r2SCAN meta-GGA gives orthorhombic In3Ga2P3As2 [No. 44] an average electron effective mass of 0.06 m0.

DFT (PBEsol) predicts that In4ScSbAs5N [P3m1] has a density ρ of 5.231 g/cm³, a mean nearest-neighbour distance of 2.522 angstrom, a cell length a of 4.346 angstrom, a cell parameter along the c axis of 19.69 angstrom and an average Sb-site bond length (first coordination sphere) of 2.028 angstrom.

DFT (PBEsol) gives orthorhombic SnSi3O8 [No. 65] (remark: without LO-TO splitting) a top zone-centre optical mode of 893 cm^-1.

HSE03 predicts that monoclinic Cu4ClI3 [No. 8] (at a pressure of 1 GPa) has a calculated energy band gap of 2.1 eV.

DFT (PBEsol) gives orthorhombic GaAl7N8 [No. 25] (uniaxial [001] strain of +1.5%) (remark: doubtful) a directionally averaged hole effective mass (harmonic mean) of 1.075 m0.

CHGNet 0.3.0 (machine-learned potential) gives CsCl-type LiAg [No. 221] an elastic stiffness c11 of 34.76 GPa, an elastic stiffness c12 of 38.72 GPa and an elastic stiffness c44 of 24.61 GPa.

PET-OMAD-S+D3(BJ) (machine-learned potential) predicts that 1T-SnSSe has a bulk modulus K of 43 GPa.

DFT (PBE) gives monoclinic HfFe5Sn2Ge2 [No. 8] (under biaxial strain of +1% in the (100) plane) a cell length a of 9.075 angstrom, a lattice constant b of 5.432 angstrom, a cell parameter along the c axis of 7.241 angstrom, a density ρ of 8.460 g/cm³, a mean nearest-neighbour distance of 2.566 angstrom and a shortest Ge nearest-neighbour distance of 2.534 angstrom.

r2SCAN meta-GGA gives monoclinic Au4N3Br2Cl [No. 5] (uniaxial [100] strain of -3%) a cell volume per atom of 20 Å^3/atom.

PBE+U predicts that cubic GdCo12Cu [No. 226] has a net magnetic moment μ of 0.8 μB per atom.

PBE0@PBE gives BeCd2HgTe4 [Pm] (+1.5% biaxial strain in the (010) plane) a calculated energy band gap of 1.8 eV.

DFT (PBEsol) gives cubic CsKTe [No. 216] (remark: without LO-TO splitting) a top zone-centre optical mode of 85 cm^-1.